Crystal, System, Method, Remark, Result
amorphous InGaZnO_x (In/Ga/Zn molar ratio 2/1/1), H on metal at an O vacancy holding two H (charge 0), HSE06 on r²SCAN geometries, "such values missed their lab check, which had only other elements; a learned potential made the glass; some sites include a lasting rearrangement of the glass", mean abs(C_Q) for ²H over 16 sites 0.060 MHz; smallest absolute ²H quadrupole coupling constant C_Q among 16 sites 0.027 MHz; highest absolute value of C_Q(²H) across 16 sites 0.092 MHz; standard deviation (1σ) of the magnitude of the ²H quadrupolar coupling constant C_Q over 16 sites 0.021 MHz; site-averaged ²H quadrupolar coupling magnitude abs(C_Q) over 4 sites bonded to 2 In 0.062 MHz; average of abs(C_Q) for hydrogen-2 over the 3 sites where it is bound to 2 In and 1 Zn 0.044 MHz
wurtzite AlN with Be on 4.17% of the cation sites and Zr on 4.17% of the cation sites, "stress-free, one quasi-random Al44Be2Zr2N48 cell, lowest unconstrained path found for polarization reversal in 48 formula units", HSE06 on r²SCAN+rVV10 geometries, -, computed band-gap energy (at the transition state) 4.55 eV